## Mo2S3Se, atomically thin sheet
HSE06 results
calculated bandgap energy: 2.07 eV

## magnesium oxide (MgO) in Fm-3m, (001) facet, 16.8 Å film
HSE06 results
calculated bandgap energy: 5.03 eV
experimental value: bulk MgO (Fm-3m): band gap = 7.7 eV (direct, optical)

## (010) Ti5CN4 surface in Immm, 6.4 Å film
r²SCAN results
calculated bandgap energy: 0.00 eV

## FeSi-type OsSi in P213
HSE06 results
calculated bandgap energy: 1.16 eV
experimental value: band gap = 0.34 eV (direct)